Computed values

Q: What does r2SCAN+SOC give for a neutral As interstitial in Sc5TiAs6 (C2/m) (36-atom cell, from the pure elements) (remark: doubtful: it includes the strain energy of another functional's geometry)?
A: The defect formation energy is 4.26 eV.

Task: estimate the PET-OMAD-S (machine-learned potential) result for the (11$\bar{2}$0) surface of MgY$_{2}$S$_{3}$ (P$\bar{3}$m1) (7.6 Å slab).
Answer: surface energy per unit area 1.06 J m-2

Task: estimate the r2SCAN+D4 result for Ga$_{2}$TeSe$_{4}$ (C2/m).
Answer: harmonic mean of the directional hole effective masses 0.521 m_0

Task: estimate the PBEsol+SOC result for the (100) surface of Pt$_{4}$Ni$_{3}$Sn (I4/mmm) (3.9 Å slab).
Answer: calculated bandgap energy 0.00 eV

Q: What does PET-OMat-S+D3(BJ) (machine-learned potential) give for WZ indium phosphide?
A: The c$_{44}$ is 26.36 GPa, the Poisson's ratio (Voigt–Reuss–Hill average) is 0.289, the longitudinal wave speed c$_{L}$ in a polycrystal is 4.711 km/s, the S-wave velocity of the polycrystalline material is 2.564 km/s and the Debye characteristic temperature from elastic data is 289.1 K.
Measurements on InP (F-43m) find a Poisson's ratio of 0.36 and a longitudinal speed of sound of 5.16 km/s. Measurements on InP (cubic, F-43m) find a Debye temperature of 420 K (300 K). Measurements on InP (zincblende, F-43m) find a transverse speed of sound of 3.1 km/s (300 K).

Task: estimate the HISS result for the (010) surface of RaMg2S3 (Immm) (5.2 Å film).
Answer: calculated lowest direct bandgap 4.254 eV

Q: What does GGA-PBEsol give for the point defect $\mathrm{Ge_{Ga}}$ (site 1 of 2) in BaSrGa$_{2}$Al$_{2}$ (P4mm) (1-in-8 replacement)?
A: The substitution energy is -0.11 eV.

Task: estimate the r²SCAN result for the point defect $\mathrm{Ir_{i}}^{0}$ in Ir$_{2}$Al$_{3}$ (P$\bar{3}$m1) (periodic cell with 45 atoms).
Answer: DOS near E$_{F}$ (about ±0.4 eV) 0.421 states/eV per atom

Q: What does r²SCAN give for the point defect $\mathrm{Va_{Pd}}^{0}$ (site 1 of 5) in CrPd$_{14}$Te (P4/mmm) (periodic cell with 32 atoms) (remark: doubtful)?
A: The net spin magnetization integrated over the cell is 4.278 Bohr magnetons.

Task: estimate the rev-vdW-DF2 result for the (110) surface of ScIrGa$_{2}$ (Cmcm) (3.8 Å slab) (remark: doubtful: it includes the strain energy of another functional's geometry).
Answer: surface energy per unit area 1.68 J m-2

Q: What does PBEsol+U give for Ca$_{3}$RuFe$_{2}$O$_{9}$ (P$\bar{3}$m1)?
A: The DOS near E$_{F}$ (about ±0.4 eV) is 0.342 states/eV per atom, the spin polarization ratio near the Fermi energy is 49.43 % and the highest spin magnetic moment among all atomic sites is 3.929 Bohr magnetons.

Task: estimate the r2SCAN+rVV10 result for the (101) surface of Cr$_{8}$Rh (I4/mmm) (5.4 Å slab).
Answer: electron work function 4.25 eV